DFT results

At the PET-OMAD-S (machine-learned potential) level, Al2B4N5Sb [R3] shows a bulk modulus of 181 GPa. According to HSE03+SOC, RuCu7 [Fm-3m] has a density of states within about 0.2 eV of the Fermi level of 0.401 states/eV per atom. According to MS2, LaAu2Sn2 [I4/mmm] has a density of states within about 0.2 eV of the Fermi level of 0.325 states/eV per atom. At the r2SCAN level, TiSi3C4 [Pmm2] (+1% biaxial strain in the (001) plane, other dimensions held) shows a static permittivity of 13.9. At the PBEsol level, Mo2WH3 [Cmcm] shows a density of states within about 0.4 eV of the Fermi level of 0.438 states/eV per atom, a shear modulus (Hill average) of 164.2 GPa, a Young's modulus (Hill average) of 414.6 GPa, a highest zone-centre vibration of the computed cell of 1089 cm⁻¹, an energy of mixing from WH and MoH in the P63/mmc structure of -1.623 meV/atom and a Poisson's ratio (Hill average) of 0.263. According to MS2, TiSnPtS6 [P3m1] (shear strain of +3.6% between the [1-100] and [11-20] directions) has a computed band gap of 0.46 eV. At the HISS level, hcp titanium (+1.2% isotropic strain within the (10-10) plane) shows a lowest optical phonon at the zone centre (negative if imaginary) of -69.75 cm⁻¹. According to MS0, BSiAsN4 [R3] has a mean electron mass of 0.72 electron masses. According to HSE06, Cu2Sn [P-3m1] has a density of states within about 0.2 eV of the Fermi level of 0.242 states/eV per atom. At the PBEsol level, TiIrPtAu [Pmmm] (remark: without LO-TO splitting) shows a top optical phonon of 207 cm⁻¹. At the PBEsol level, NbIrGe [P-6m2] shows a resistivity at 300 K of 22.6 μΩ cm. According to RPA@r2SCAN, Mo2TaSi3 [Amm2] has an energy of formation of -0.12 eV per atom. According to EV93, MgCaO2 [R-3m] ((0001)-plane biaxial strain: -2.4%, cell clamped out of plane) has a computed smallest direct gap of 5.338 eV. At the LC-ωPBE level, LiPbIrH6 [F-43m] (remark: without LO-TO splitting) shows a top optical phonon of 2094 cm⁻¹. According to r2SCAN, 10H-silicon carbide [P3m1] (+0.5% isotropic strain within the (10-10) plane) has a computed band gap of 2.30 eV. Measurements on unstrained SiC (4H, P63mc) find a band gap of 3.2 eV (300 K). According to PET-MAD-S 1.6 (machine-learned potential), VPtAl2 [P4/mmm] has a shear modulus (Hill average) of 84.69 GPa, a Young's modulus (Hill average) of 218.6 GPa, an elastic constant C11 of 275.7 GPa, an elastic constant C12 of 147.0 GPa, an elastic constant C13 of 113.3 GPa and an elastic constant C33 of 269.7 GPa. According to LAK, Ni3SnN [Pm-3m] (-1.5% isotropic strain within the (111) plane) has a volume of 12.1 Å³ per atom. According to rev-vdW-DF2, La2PdCuGe2 [P-6m2] (under 6 GPa pressure) has a density of states within about 0.2 eV of the Fermi level of 0.720 states/eV per atom. According to HSE03, Ca6MgCd3Ga2 [I4mm] has a computed band gap of 0.00 eV. At the optB88-vdW level, LiZn2AlSe4 [I-4] shows a volume of 23.6 Å³ per atom. At the HSEsol+SOC level, MgCdPb2N4 [I-4] shows a computed band gap of 0.17 eV. According to MACE-MPA-0 (machine-learned potential), BaCdCu2O4 [Cmmm] has an energy of formation of -1.23 eV per atom. At the PET-OMAD-S (machine-learned potential) level, Na2SrPbBr6 [R3] shows a shear modulus (Hill average) of 5.95 GPa, a Young's modulus (Hill average) of 16.15 GPa, an elastic constant C11 of 26.66 GPa, an elastic constant C12 of 16.07 GPa, an elastic constant C13 of 15.44 GPa and an elastic constant C33 of 23.17 GPa. At the SCAN+rVV10 level, Ni2Si [Fm-3m] (on the lattice of Ir2Si) shows a net moment of 0.12 μB per atom.